DFT results

low quartz (silicon dioxide), Hf–S complex (Hf_Si–S_O), charge 0, atom: S with 1 Si at 2.05 Å and 1 Hf at 2.37 Å, part of the defect by r2SCAN -> ground-state Bader charge of S -1.23 e
single S atom inserted into amorphous Ru50Ta50, in one cell, at the highest saddle of the easiest endless path, with nearby atoms Ru 2.15, Ru 2.21, Ta 2.37, Ru 2.38, Ta 2.52, Ta 2.55, Ta 2.71 Å away by r2SCAN (remark: a learned potential made the glass) -> q_Bader(S) -1.04 e, partial atomic volume Ω_S (rough estimate) 16.7 Å³, largest single-atom displacement in the host matrix (species: Ru) 0.81 Å
TiSi2(001) (Strukturbericht C54, clean surface), S atom (bonded to 2 Si and Ti of the surface) of reacted SOCl2 (split into S (on Si and Ti), O (on Si and Ti) and 2 × Cl (on Ti)), adsorption density 0.64 nm⁻² by r2SCAN on r2SCAN+rVV10 geometries (remark: the thin slab distorts; the surface is metastable, as it has a lower form; other products may be lower) -> Bader charge on S in the ground state -1.27 e, Bader charge of S with the core hole (hole charge included) -0.88 e, Bader electron gain ΔN of the adsorbate in response to core ionization (overestimates the transferred charge) 0.63
titanium monosilicide in Pnma, migration of the S interstitial, at the highest-energy transition state for diffusion along [010], S coordinated by 2 Si and 3 Ti by r2SCAN -> S Bader charge -1.53 e, V_Bader(S) 17.3 Å³
bare Pnma-NiSi(010) (shortest cell edge along b), S atom (bonded to H and C, and to Ni of the surface) of intact adsorbed BuSH, adsorption density 0.89 nm⁻² by r2SCAN on r2SCAN+rVV10 geometries (remark: the thin slab distorts; the surface is metastable, as it has a lower form; at best metastable, as a reacted form is lower) -> Bader charge on S in the ground state 0.00 e, Bader charge of S with the core hole (hole charge included) -0.14 e, Bader electron gain ΔN of the adsorbate in response to core ionization (overestimates the transferred charge) 0.58
TaC in Fm-3m, S trapped at a vacancy of Ta, S next to 5 Ta and 6 C, host C displaced off the lattice sites by r2SCAN -> S Bader charge -1.16 e, V_Bader(S) 16.3 Å³
zinc-blende ZnS in F-43m, vacancy of S, charge 0, atom: S with 4 Zn at 2.26 to 2.36 Å, 3.8 Å from the defect by r2SCAN (remark: the vacancy's electrons may be shared out unevenly) -> ground-state Bader charge of S -0.93 e, Δq_Bader(S) relative to the pristine bulk 0.01 e
tantalum mononitride in P-6m2, migration of the S interstitial, in its stable configuration S displaces N and occupies its site, at the highest-energy transition state for 3D diffusion, S coordinated by 3 Ta and 6 N by r2SCAN -> S Bader charge -0.66 e, V_Bader(S) 11.4 Å³
uncovered (0001) face of cobalt, S atom (in F2S; bonded to 2 F, and to 3 Co of the surface) of reacted SF4 (split into F2S (on Co) and 2 × F (on Co)), adsorption density 1.19 nm⁻² by r2SCAN on r2SCAN+rVV10 geometries (remark: other products may be lower) -> Bader charge on S in the ground state 0.83 e, Bader charge of S with the core hole (hole charge included) 0.42 e, Bader electron gain ΔN of the adsorbate in response to core ionization (overestimates the transferred charge) 1.11
2H-MoS2 in P63/mmc, Se on S's site next to interstitial H, 2H polytype, at the measured lattice, charge -1 by r2SCAN -> Q_S (Bader, single atom at r = 6.5 Å from the defect centre) -0.64 e